Calculated properties

rSCAN predicts that TiTaGe (P4/nmm) (on the lattice of HfTaGe) has a calculated band gap of 0.00 eV.
PBEsol predicts that wurtzite GeC (P63mc) (-1.5% biaxial strain in the (0001) plane) has a calculated band gap of 2.23 eV.